| crystal | symmetry | functional | remark | result |
|---|---|---|---|---|
| Ca₂LaCu | P4mm | r2SCAN meta-GGA | - | ρ 3.61 g/cc |
| erbium pyrogermanate (Er₂Ge₂O₇) | - | HSE06 hybrid DFT | 4f levels left out | computed smallest valence-to-conduction band separation at the same k-point 5.77 eV |